DFT results

At the HSE level, sulfur (S) in P3₂21, no. 154 shows a calculated band gap of 2.85 eV. In the lab, S (Fddd) shows a band gap of 2.5 eV.
According to r2SCAN+U, BaCu₂O₄ in I4₁/a, no. 88 has an E_f of -1.38 eV per atom.
At the r²SCAN level, a (0001)-oriented CaPt₃O₇ surface in R3̄, no. 148 shows a surface formation energy of 0.25 J/m².
According to a fit to the RPA's screening (on r2SCAN's bands), GeSiAs₂ in P2/m, no. 10 has an inverse screening length μ of 1.05 Å⁻¹.
According to r2SCAN+rVV10, Ti2NbO in Cmmm has a D_calc of 6.24 g/cm^3, an E_hull (compound itself excluded from the hull) of 63 meV per atom, a cohesive energy of 6.33 eV per atom and a N(E_F) of 0.45 per eV per atom.
According to r²SCAN, FeGeSi₃₀ in P1, no. 1 has a bulk modulus of 96 GPa.
At the r²SCAN level, CuMg30AlO32 in P4/mmm shows a BTE-calculated LTC along the a axis at 300 K using r2SCAN of 20.41 W/(m·K), a BTE-calculated b-direction phonon thermal conductivity κ_ph at 300 K in r2SCAN of 20.41 W/(m·K), a r2SCAN BTE lattice thermal conductivity along c at 300 K of 20.10 W/(m·K), a Λ at κ_cum/κ_L = 0.5 (r2SCAN phonon BTE, 300 K) of 98.4 nm, a directionally averaged lattice thermal conductivity κ_l at 300 K for a monoisotopic composition (Peierls–Boltzmann equation, r2SCAN) of 21.00 W/(m·K) and a four-phonon scattering fraction for heat-carrying modes at 300 K from the Boltzmann transport equation with r2SCAN of 6.7 %.
According to Meep, on r2SCAN, LaThSbS in R3m, no. 160 has a wire-grid polarizer extinction ratio at 193 nm of 26.7 dB and a transmittance of the wire-grid polariser at a wavelength of 193 nm of 28 %.
At the r²SCAN level, GaGeO₃ in P3̄1m, no. 162 shows a D_calc of 5.02 g/cm^3, an E_hull (compound itself excluded from the hull) of 59 meV per atom and a cohesive energy of 4.85 eV per atom.
According to HSE, ScInN2 in P-6m2 has a calculated band gap of 1.20 eV.
At the r2SCAN+U level, CuMg3O4 in I4/mcm shows a net magnetization of 0.00 Bohr magnetons per atom.
At the r²SCAN level, a (112̄0)-oriented GeBrCl surface in R3m, no. 160 shows a surface formation energy of 0.02 J/m².
According to r²SCAN, lanthanum metaborate (LaB₃O₆) in P6₃, no. 173 has a bulk modulus of 144 GPa.
At the HSE06 with spin-orbit coupling where it matters, over all directions level, In2SeS2 in P-3m1 shows a CBM effective mass of 0.26 m0.
At the r²SCAN level, Nb₃P in I4̄, no. 82 shows a D_calc of 7.80 g/cm^3, an E_hull (compound itself excluded from the hull) of 28 meV per atom, a cohesive energy of 6.37 eV per atom and a N(E_F) of 0.65 per eV per atom. As measured, Nb3P (P42/n) has a density of 7.875 g/cm³ (X-ray).
According to r2SCAN with the coupling to phonons, Y3CO in Fddd (spin-orbit: if heavy) has a linear specific heat coefficient γ_el (r2SCAN, incl. any SOC correction) of 7.14 mJ/(mol K²).
According to r2SCAN, from the Fermi surface, LiHf2S4 in Fd-3m has a ⟨ħω_p⟩ of 2.81 eV.
According to r2SCAN+U, Mg₄NiO₅ in R3̄m, no. 166 has a cell volume per atom of 9.3 Å³ per atom.
According to r²SCAN, Sr2VWO6 in P4/mmm has a D_calc of 6.90 g/cm^3, an E_hull (compound itself excluded from the hull) of 43 meV per atom, a cohesive energy of 6.21 eV per atom and a N(E_F) of 0.21 per eV per atom.
According to r2SCANh, MgGa2SiAs4 in I-42m has a cell volume per atom of 23.0 Å³ per atom.
According to HSE, Sn4TeSe7 in R3m has a calculated band gap of 0.62 eV.
According to r2SCAN+rVV10, BiSb₃Te₆ in R3m, no. 160 has a cell volume per atom of 33.6 Å³ per atom.
According to r²SCAN, BiAl₂S₄ in P4/nnc, no. 126 has a static relative permittivity of 13.1.
At the HSE level, BeCdGe₂P₄ in I4̄, no. 82 shows an E_f of -0.21 eV per atom.
At the r²SCAN level, Fe₃Rh in Pm3̄n, no. 223 shows an E_f of -0.08 eV per atom.
At the r²SCAN level, a (100)-oriented SnGe₂N₂ surface in Cmc2₁, no. 36 shows an ionization potential (IP) of 4.13 eV.
At the r2SCAN+U level, Co₂FeAu₃O₆ in C2/m, no. 12 shows a net magnetization of 0.00 Bohr magnetons per atom.
At the HSE level, MgBe₂Cl₆ in Pbcn, no. 60 shows a calculated band gap of 6.64 eV.
At the DD-r2SCANH with spin-orbit coupling level, ZrSnO₄ in Pmmm, no. 47 shows a calculated band gap of 4.65 eV.
According to r2SCAN+rVV10, Ca₂HfN₂ in R3̄m, no. 166 has a D_calc of 5.65 g/cm^3, a cohesive energy of 5.57 eV per atom and a N(E_F) of 0.314 per eV per atom.
At the r²SCAN level, Pd₄Ag₃Zn in R3̄m, no. 166 (spin-orbit: if heavy) shows a ρ(300 K) for 8 nm × 8 nm wire (r2SCAN, SOC-corrected where applicable) of 9.3 micro-ohm cm.
According to r²SCAN, La6MgCo2 in Immm has a cell volume per atom of 29.4 Å³ per atom.